First-principles data

Within optB88-vdW//r²SCAN+rVV10, the reaction Hf(NO3)4 → Hf(NO3)3* + NO3* at a full inhibitor layer of butanethiol (bound by BuSH + OH* → C4H9S* + H2O; 3.3 per nm²), less one molecule per cell, on amorphous HfO₂ with 6.7 OH/nm² (1.19 nm² cell) (remark: not checked against measurements; in the adsorbed product the ligand only bridges to the surface; one patch of a glass that a learned potential made) is found to have a reaction energy with the products still adsorbed, referenced to the separated reactants of -1.41 eV. The reaction [C8H18O3P]* + Ru(tmm)(CO)3 → [C8H18O3P]Ru(tmm)(CO)2* + CO (Ru(tmm)(CO)3 = tricarbonyl(trimethylenemethane)ruthenium) at a full inhibitor layer of octylphosphonic acid (bound by OctPO3H2 → PC8H18O3* + ½ H2; 5.0 per nm²) on bare TiN(100) surface (1.78 nm² cell, gas at 10 Pa) was studied in transition-state theory on r²SCAN+rVV10 (remark: not checked against measurements; from a constrained structure, not a true saddle; with estimated vibrations), where its Arrhenius activation energy for reaction from the adsorbed state (250 °C) equals 4.20 eV, its log10 of the first-order pre-exponential factor for reaction of the adsorbed species in s⁻¹ at 250 °C equals 11.3, its log10(k/s⁻¹) from the adsorbed state at 250 °C equals -29.1 and its log10 of the reactive uptake coefficient at 250 °C equals -42.9. Within transition-state theory on r²SCAN+rVV10, the reaction HfCl4 → HfCl3* + Cl* at a full inhibitor layer of thiophene (bound by thiophene → C4H3S* + ½ H2; 4.7 per nm²), less one molecule per cell, on clean (111) facet of Cu (1.48 nm² cell, gas at 10 Pa) (remark: not checked against measurements; an unconfirmed saddle; the inhibitors move aside, over an unknown barrier; with estimated vibrations) is found to have an Arrhenius activation energy for reaction from the adsorbed state (250 °C) of 0.23 eV, a log10 of the first-order pre-exponential factor for reaction of the adsorbed species in s⁻¹ at 250 °C of 13.1, a log10(k/s⁻¹) from the adsorbed state at 250 °C of 10.9, a common logarithm of the rate coefficient for the reverse process (per second) at 250 °C of 11.7 and a lg(rf / s⁻¹) per site, reverse reaction excluded, T = 250 °C of 3.4. The reaction MoCl5 → MoCl4* + Cl* at a full inhibitor layer of butanethiol (bound by BuSH → C4H9S* + ½ H2; 5.3 per nm²) on (110) face of tungsten with a half monolayer of atomic oxygen adsorbed in threefold hollow positions (2×1 periodicity) (1.70 nm² cell) was studied in r²SCAN+rVV10 (remark: an inhibitor lifts off the surface, over an unknown barrier; an unconfirmed saddle; includes a rearrangement of the surface; the inhibitors move aside, over an unknown barrier), where its Bader net atomic charge of the reacting W at the saddle point equals 0.72 e, its Bader net atomic charge of the reacting O at the saddle point equals -1.08 e, its Bader net atomic charge of the reacting Mo at the saddle point equals 1.85 e and its Bader net atomic charge of the reacting Cl at the saddle point equals -0.58 e. HfCl4 adsorbed on dried amorphous SiO₂ surface exposing strained Si sites (free OH density 1.4 nm⁻²) (1.45 nm² cell) was studied in transition-state theory on r²SCAN+rVV10 (remark: not checked against measurements; one patch of a glass that a learned potential made; the slab has a lower form), where its Arrhenius activation energy Ea,des for desorption of the intact molecule, T = 250 °C equals 1.11 eV, its log₁₀ of the Arrhenius prefactor for desorption of the intact molecule, in s⁻¹, at 250 °C equals 17.1, its log10 k_des (k_des in s⁻¹) for desorption of the intact molecule at 150 °C equals 3.9, its log10 k_des (k_des in s⁻¹) for desorption of the intact molecule at 250 °C equals 6.4, its log10 k_des (k_des in s⁻¹) for desorption of the intact molecule at 350 °C equals 8.1 and its log10 k_des (k_des in s⁻¹) for desorption of the intact molecule at 450 °C equals 9.3. The reaction Hf(NMe2)4 → Hf(NMe2)3* + NMe2* (Hf(NMe2)4 = tetrakis(dimethylamido)hafnium) at a full inhibitor layer of aniline (bound by aniline → C6H6N* + ½ H2; 3.3 per nm²) on bare Ru(10-10) (0.92 nm² cell) was studied in r²SCAN+rVV10 (remark: not checked against measurements; r2SCAN+rVV10's magnetism here may be an artefact; the inhibitors move aside, over an unknown barrier), where its transition-state energy referenced to the reactants at infinite separation equals 1.79 eV, its TS energy on the inhibited surface relative to that on the uninhibited surface, each at its best site equals 5.80 eV and its reaction energy with the products still adsorbed, referenced to the separated reactants equals 1.32 eV.